* pseudomorphic Al0.25Ga0.75N on GaN(0001), Ga atom (bonded to 1 H at 1.83 Å and 4 N at 1.97 to 2.02 Å; bonded to the added H; 3.5 Å into the GaN from the interface at the Ga face (0001) of GaN) at interstitial H (charge -1; 2.9 Å into the GaN from the interface at the Ga face (0001) of GaN) in a stack: r2SCAN ΔSCF on HSE06 geometries (remark: atoms' shifts narrowly missed their lab check; one small model of the interface; the alloy is an ordered stand-in) Ga 2p XPS chemical shift relative to the average binding energy inside defect-free GaN -0.67 eV
* pristine α-quartz SiO₂(0001) reconstructed to close the surface with siloxane bridges, reaction SiH2(NEt2)2 → SiH2(NEt2)* + NEt2* (dissociative adsorption), in-plane supercell area of 1.44 nm²: r2SCAN+rVV10 ΔZPE_ads (pre-reaction state) 0.00 eV
* CH₃CHCHC* → CH₂CHCHC* + H* on Al/Ru-terminated RuAl(110): r2SCAN+rVV10//rev-vdW-DF2 (remark: the same calculation in rev-vdW-DF2 missed its lab check; the slab's lower magnetic state isn't used) barrier height from the adsorbed reactant to the transition state 0.47 eV
* 5 TiI₄ + 23 SiCl₄ + 16 H₂ → Ti₅Si₃ + 20 SiCl₃I + 32 HCl (Ti₅Si₃ solid, all other species gaseous): CCSD(T) with measured sublimation enthalpies and rev-vdW-DF2's formation energy of the solid enthalpy of reaction at 298 K 26.31 eV
* gaseous PMe2(SMe), name: (methanethiolato)dimethylphosphine: binary-encounter-Bethe (BEB) theory on G0W0 levels//ωB97X-D3(BJ) (remark: not checked against measurements) total cross section for ionization by electron impact at 70 eV 17.9 Å², total cross section for ionization by electron impact at 100 eV 16.9 Å², total cross section for ionization by electron impact at 200 eV 12.8 Å², total cross section for ionization by electron impact at 500 eV 7.25 Å², total cross section for ionization by electron impact at 1000 eV 4.33 Å²
* NH₂/NH-terminated β-Si₃N₄(0001) (6.0 NH₂/nm², 6.0 NH/nm²), etch step (*N)2SiF2 + HCl(g) + NH3(g) → (*N)SiClF2 + *NH + NH3(g) (HCl breaking the Si-N back bond, with NH3 as the proton's relay; once the site has reacted with 1 HF; the site also has a dative bond to *NH2), simulation cell of 1.50 nm²: RPBE//r2SCAN+rVV10 (remark: not checked against measurements; a better way to the gas may need less; other bonds change too) desorption energy of the gas-phase product -0.63 eV
* thermal atomic layer deposition of ruthenium on Ru(101̄5) from (ethylbenzene)(1,3-cyclohexadiene)ruthenium and then O₂, doses: 10 Pa for 2 s then 100 Pa for 10 s, with 5 s purges, PhEt: ethylbenzene, chd: 1,3-cyclohexadiene: a mean-field microkinetic model on RPBE//rev-vdW-DF2 (worse than guessing on published processes) (remark: this model missed its lab check; every site acts as a step edge in the model; the precursor already loosens a ligand as it lands; the model has no sink for the precursor's carbon, so any that stays limits growth; no sign that the precursor is stable; saturation is unsure, as dense layers rebuild the surface; near this end, the cycles swing, perhaps falsely, and their mean is taken) upper bound of the ALD temperature window, 50–400 °C scan 200 °C
* gallium arsenide GaAs, Ru at an interstitial site, net magnetization 1 μB (q = +1), 2 μB (q = 0): DD-r2SCAN ΔQ (+1/0) 2.91 amu^½ Å, largest atomic displacement between the +1 and 0 charge states 0.09 Å
* clean (110) surface of GaSb, reaction N (adatom) + Sb (top layer) → N (top layer) + Sb (adatom) (incorporation of an adatom), A = 1.58 nm² per surface cell: r2SCAN+rVV10 (remark: includes a rearrangement of the surface) average N–host bond length for N in the top layer 1.88 Å
* FeSi-type RuSi [P2₁3], Mn at an interstitial site: r²SCAN shortest Mn–Si separation, defect charge +3 2.08 Å, shortest Mn–Si separation, defect charge -1 2.09 Å
* amorphous gallium-zinc oxide (1:2 Ga:Zn), O atom (bonded to 4 Zn; 3.93 Å from the defect) at interstitial H (charge -1; as H on metal; nearest metals Ga at 1.6 Å, Zn at 1.7 Å, Zn at 2.8 Å, Ga at 3.1 Å and Zn at 3.4 Å): r²SCAN (remark: not checked against measurements; a learned potential made the glass; usually not the lowest form at this charge; includes a lasting rearrangement of the glass; without the cell's charged background, about 0.2 eV higher per unit of positive charge; with the core hole its sign may differ) O 1s binding energy shift in the initial-state approximation, relative to the O mean in the pristine film 0.27 eV, defect-induced initial-state shift in the O 1s binding energy of the same atom 0.23 eV
* substitutional In on the W site in amorphous W₅₀Si₂₀N₃₀, mean value over the sites sampled: RPBE on r2SCAN geometries (remark: not checked against measurements; a learned potential made the glass; the glass settled further at some sites) substitution energy with bulk In and bulk W as reference states 2.08 eV
* the aqueous cleavage of the Ge-Ge bond of GeH2(OH)-GeH3 (a cluster model of germanium) by water (helped by NH3), 3 further explicit waters, etchant at 1 mol/L, associative path: PBE0-D3(BJ)/SMD//B3LYP-D4 (remark: this method missed its lab check) ΔG(separated reactants → reactant complex) at 25 °C 17.2 kJ/mol, Gibbs free energy of the first intermediate (adduct) relative to the separated reactants at 25 °C 53.1 kJ/mol, Gibbs free energy of TS2 (Ge–Ge bond cleavage) relative to the separated reactants at 25 °C 100.9 kJ/mol, G(INT2) − G(separated reactants) at 25 °C (bond broken, new group on the center) 85.8 kJ/mol, free energy of the third activated complex (H transfer) relative to the sum of the individual reactant free energies at 25 °C 107.2 kJ/mol, free energy of the product complex with respect to the isolated reactants at 25 °C 22.5 kJ/mol
* H-terminated Ge(100)-(2×1) with one H per dimer atom, reaction Ge-H* + ZnEt2 → Ge-Et* + ZnHEt (ligand's swap with surface hydrogen), A = 1.28 nm² per surface cell: rev-vdW-DF2//r2SCAN+rVV10 (remark: not checked against measurements) transition-state energy relative to the adsorbed state 1.31 eV, transition-state energy relative to the separated reactants 0.85 eV, reverse barrier from the adsorbed products 1.45 eV, E_a,overall incl. desorption (largest energy increase from any state to a later one) 1.31 eV
* iridium silicide IrSi [Pnma], dissolved Ti, rich limits from the elemental reference phases or the onset of spontaneous vacancy formation, neglecting secondary compound phases: r²SCAN (remark: not checked against measurements) equilibrium E_a for interstitial diffusion from the ground-state site, Ir-rich 3.38 eV, equilibrium E_a for interstitial diffusion from the ground-state site, Si-rich 3.78 eV
* SiH₂I₂* → SiHI₂* + H* reaction on dmap-precovered (1.9 dmap/nm²) NiSi(111) with Ni/Si termination, 1.54 nm² cell, dmap: 1-dimethylamino-2-propoxide: optB88-vdW//rev-vdW-DF2 (remark: the same calculation in rev-vdW-DF2 missed its lab check on clean surfaces' barriers; the layer rearranges into a lower form than its reference; the layer has a lower arrangement that the search missed) reverse reaction barrier with respect to separately adsorbed products 1.24 eV
* monoclinic HfO2 [P21/c], vanadium (V, which isn't a vacancy) on Hf's site, charge -2, spin 3/2, about C1 symmetry, nucleus: V with 6 O at 2.04 to 2.29 Å, part of the defect and with the most spin: HSE (remark: transition-metal guests' couplings missed their lab check; the orbital term is left out, and may be large) principal ⁵¹V hyperfine coupling constant of smallest magnitude -136 MHz, principal ⁵¹V hyperfine coupling constant of intermediate magnitude -148 MHz, largest-magnitude principal value of the ⁵¹V hyperfine tensor -155 MHz, isotropic hyperfine coupling of vanadium-51 due to core polarisation -227 MHz
* amorphous In-Ga oxide (In:Ga = 3:1), O atom (bonded to 4 In; 2.85 Å from the defect) at an O vacancy (charge 0; the missing O was bonded to 4 In; nearest metals In at 1.5 Å, In at 2.2 Å, In at 2.2 Å, In at 2.5 Å and In at 3.7 Å): r²SCAN (remark: such values missed their lab check; a learned potential made the glass) ¹⁷O quadrupole coupling C_Q (eQV_zz/h) -1.93 MHz, electric field gradient asymmetry parameter 0.89
* the reaction Al(CH3)2(Cp)* → Al(CH3)(Cp)* + CH3* on Al/Cu-terminated η2-CuAl(001) (axes b < c < a): rev-vdW-DF2 Al–C distance in the transition state, breaking bond 2.67 Å, imaginary frequency of the transition state (magnitude, rigid slab) 38 cm-1, net adsorbate charge at the transition state from Bader analysis -0.38 e, zero-point energy contribution to the forward activation barrier 0.00 eV
* second intermediate in the aqueous cleavage of the Si-N bond of Si(SiH3)2(NH2)-NHSiH3 (a cluster model of silicon-rich nitride) by water (helped by H3PO4), 3 further explicit waters, etchant at 1 mol/L, associative path; at this point: adduct: ωB97M-V/SMD//B3LYP-D4 Si(central)–N(leaving) Wiberg index 0.39, IAO partial charge of the central Si 0.91 e, IAO partial charge of the leaving nitrogen atom -0.95 e, Wiberg index of the Si–O bond just formed 0.67
* amorphous indium-gallium oxide (2:1 In:Ga), Ga atom (neighbours O at 1.83, 1.84 and 1.86 Å; H at 1.61 Å; nearest metal Ga at 3.06 Å; 1.61 Å from the defect) at an O vacancy holding two H (charge +2; as one H on metal and a hydroxyl; the missing O was bonded to 2 In and 2 Ga; nearest metals Ga at 1.8 Å, Ga at 1.9 Å, In at 2.7 Å, In at 3.2 Å and Ga at 3.5 Å): LAK ΔSCF on r2SCAN geometries (remark: not checked against measurements; a learned potential made the glass; includes a lasting rearrangement of the glass; without the cell's charged background, about 0.2 eV higher per unit of positive charge) ΔE_B(Ga 2p) with respect to the pristine-film Ga average 0.56 eV
* the gas-phase dissociative electron attachment e⁻ + LaH(iPr)2 → La(iPr)2 + H⁻: r2SCAN-D4//ωB97X-D3(BJ) (remark: not checked against measurements) thermodynamic energy threshold E_thr at 0 K 2.19 eV
* gas-phase addition of HBr to RuOF₄ to form Ru(OH)BrF₄: ωB97X-D3(BJ) (remark: spin-contaminated) entropy of activation at 298 K with respect to the free reactants (singlet channel, 1 bar standard state) -135.9 J/(mol K), zero-point energy of the singlet transition state relative to the separated reactants -3.1 kJ/mol
* a-Al₂O₃/a-In₃GaZn₂O₈ stack, Ga atom (bonded to 4 O at 1.81 to 1.86 Å; 3.4 Å from the defect's centre; 0.2 Å into the amorphous In3GaZn2O8 from the interface) at an O vacancy with added NH (charge +6; 0.6 Å into the amorphous In3GaZn2O8 from the interface) in a stack: HSE06 ΔSCF (remark: atoms' shifts narrowly missed their lab check; one small model of the interface; includes a wider rearrangement of the stack; an unsure alignment; atoms move off their sites; the passivant doesn't stay bonded at the defect) Ga 2p BE shift vs. the same atom without the defect 0.73 eV
* substrate-free ZrO₂ film 6 cation layers thick, cut parallel to the (1̄11) plane of the monoclinic P21/c crystal, p(2×1), clean surfaces, 2 substitutional Al at Zr sites with 1 O vacancy per 89 Å² cell, dopants in the surface cation layer: PBEsol on r2SCAN+rVV10 geometries (remark: the same calculation in r2SCAN+rVV10 missed its lab check) Al segregation energy with respect to the middle of the slab (negative values favor segregation) -0.848 eV per Al
* interstitial hydrogen impurity just beneath the (100) face of molybdenum, energetically most favourable site 2.15–4.3 Å into the slab, at 1.3 H atoms per square nanometre: RPBE on rescaled rev-vdW-DF2 geometries E_abs(H) vs. ½ H₂(g) (exothermic if < 0) 0.59 eV
* amorphous gallium-zinc oxide (1:5 Ga:Zn), Zn atom (bonded to 5 O; to 4 O without the defect; 3.71 Å from the defect) at interstitial H (charge -1; as a hydroxyl; nearest metals Zn at 2.5 Å, Zn at 2.5 Å, Zn at 2.8 Å, Zn at 2.9 Å and Ga at 3.0 Å): r²SCAN (remark: not checked against measurements; a learned potential made the glass; metals trap two of the electrons, and in HSE06 such forms are almost never as stable as charge +1; includes a lasting rearrangement of the glass; without the cell's charged background, about 0.2 eV higher per unit of positive charge; with the core hole its sign may differ) Zn 1s binding energy shift in the initial-state approximation, relative to the Zn mean in the pristine film -0.20 eV, defect-induced initial-state shift in the Zn 1s binding energy of the same atom -0.23 eV
* fluorinated anatase TiO2(101), with 5.2 terminal F and 5.2 bridging F per nm², after adsorbing 3.4 HF per nm², surface area of 1.16 nm² per cell: r2SCAN+rVV10 (remark: a rebuilt layer, which a real surface needn't reach) mean Bader charge before the modification, lifted surface O bonded to 2 H of the added atoms -1.18 e, average Bader atomic charge after the modification, for lifted surface O bonded to 2 of the added H -1.20 e, mean intact O–Ti back-bond length prior to modification for a raised surface O atom that binds 2 added H 1.966 Å, mean d(O–Ti) of intact back bonds after modification (lifted surface O bearing 2 added H) 2.076 Å
* aqueous cleavage of the Si-H bond of SiH(NH2)2-H (a cluster model of hydrogen-rich nitride or polysilazane) by HF, associative pathway, 3 additional explicit waters, etchant concentration 1 mol/L: PBE0-D3(BJ)/SMD//B3LYP-D4 (remark: this method missed its lab check; probably overstates the barrier, as another protonated group would leave first) Gibbs free energy of activation ΔG‡ at 25 °C for the greatest climb from the reactants or any previously reached minimum 80.6 kJ/mol, common logarithm of the transition-state theory (TST) rate per bond per second in 1 molar etchant at 25 °C -1.3
* amorphous gallium-zinc oxide (2:1 Ga:Zn), metal with a share of the trapped electrons at an O vacancy (charge 0): LAK ΔSCF on r2SCAN geometries (remark: not checked against measurements; a learned potential made the glass; some sites include a lasting rearrangement of the glass) avg. ΔBE(Zn 2p) (9 Zn sites, vs. mean Zn BE of the defect-free film) 0.31 eV, lowest Zn 2p chemical shift from the mean zinc binding energy in the defect-free film (9 sites where the atom is zinc) -0.04 eV, highest Zn 2p core-level shift among 9 Zn sites, relative to the mean Zn 2p binding energy of the defect-free film 0.80 eV, 1σ width of the Zn 2p core-level shift (CLS) distribution for the 9 sites where that species is Zn 0.29 eV
* Si(100)-p(2×2), bare, with buckled dimers, reaction SiH3(NiPr2) → SiH3* + NiPr2* (dissociative adsorption), in-plane supercell area of 1.18 nm²: r2SCAN+rVV10 (remark: not checked against measurements; the path was followed in a higher electronic state) ΔE_rxn (separated reactants → product) -2.33 eV
* gaseous Co(acac)(CO), name: (acetylacetonato)(carbonyl)cobalt: G0W0@ωB97X-D3(BJ)//ωB97X-D3(BJ) (remark: not checked against measurements) binding energy of occupied level 31, counted from the highest, with levels of like energy grouped 19.2 eV, binding energy of occupied level 32, counted from the highest, with levels of like energy grouped 22.5 eV, binding energy of occupied level 33, counted from the highest, with levels of like energy grouped 23.8 eV, binding energy of occupied level 34, counted from the highest, with levels of like energy grouped 24.5 eV, binding energy of occupied level 35, counted from the highest, with levels of like energy grouped 31.3 eV, binding energy of occupied level 36, counted from the highest, with levels of like energy grouped 34.8 eV